C12H8F2N2 (P21/c, no. 14) by r²SCAN+rVV10 -> mean Bader charge (C) 0.14 e, mean Bader charge (H) 0.08 e, mean Bader charge (N) -0.51 e, mean Bader charge (F) -0.69 e
francium niobium chloride FrNbCl6 (C2/c, no. 15) by r²SCAN+rVV10 -> mean Bader charge (Fr) 0.91 e, mean Bader charge (Nb) 2.47 e, mean Bader charge (Cl) -0.56 e
Ca2RhAu (P4/mmm) by r2SCAN meta-GGA -> mean Bader charge (Ca) 1.33 e, mean Bader charge (Rh) -1.39 e, mean Bader charge (Au) -1.27 e
HgC4N2H4Br2 (Imma) by r²SCAN+rVV10 -> mean Bader charge (Hg) 0.85 e, mean Bader charge (C) 0.27 e, mean Bader charge (N) -0.71 e, mean Bader charge (H) 0.13 e, mean Bader charge (Br) -0.52 e
SrPd6Sn4 intermetallic (P-6m2, no. 187) by r2SCAN meta-GGA -> mean Bader charge (Sr) 1.40 e, mean Bader charge (Pd) -0.52 e, mean Bader charge (Sn) 0.42 e
platinum telluride PtTe (R-3m, no. 166) by r²SCAN+rVV10 -> mean Bader charge (Pt) -0.37 e, mean Bader charge (Te) 0.37 e
C12H12CoN10O10S2 (P-1, no. 2) by r²SCAN+rVV10 -> mean Bader charge (Co) 1.40 e, mean Bader charge (C) 0.61 e, mean Bader charge (O) -0.89 e, mean Bader charge (N) -0.93 e, mean Bader charge (H) 0.17 e, mean Bader charge (S) 3.71 e
InSbSe4 (P2/m, no. 10) by r²SCAN+rVV10 -> mean Bader charge (In) 1.22 e, mean Bader charge (Sb) 1.24 e, mean Bader charge (Se) -0.61 e
Rb2GeSe3 (C2/m, no. 12) by r²SCAN+rVV10 -> mean Bader charge (Rb) 0.82 e, mean Bader charge (Ge) 1.04 e, mean Bader charge (Se) -0.89 e
Y3Fe6Al2 (Im-3m) by r2SCAN meta-GGA -> mean Bader charge (Y) 1.40 e, mean Bader charge (Fe) -0.76 e, mean Bader charge (Al) 0.31 e
copper manganese tungsten oxide CuMnWO6 (P42nm, no. 102) by r²SCAN+U -> mean Bader charge (Cu) 1.33 e, mean Bader charge (Mn) 2.06 e, mean Bader charge (W) 3.21 e, mean Bader charge (O) -1.10 e
francium cobalt aluminum fluoride FrCoAlF6 (Imma, no. 74) by r²SCAN+U -> mean Bader charge (Fr) 0.96 e, mean Bader charge (Co) 1.57 e, mean Bader charge (Al) 2.64 e, mean Bader charge (F) -0.86 e